First-principles data

1. YbPdZn, (001) film, about 8 Å thick: DFT (PBEsol) work function 2.9 eV
2. MgNi (P63/mmc), (10-10) surface, 4.3 Å film: DFT (PBEsol) surface energy 1.6 J/m2
3. orthorhombic ZnO (zinc(II) oxide) (Pbca, #61), (010) facet, 9.6 Å thin film: DFT (PBEsol) electron affinity 4.8 eV; vs expt.: ZnO (P63mc): electron affinity 4.5 eV
4. tetragonal TiTaGe (I4/mmm, #139): r2SCAN+SOC volume 17 Å³/atom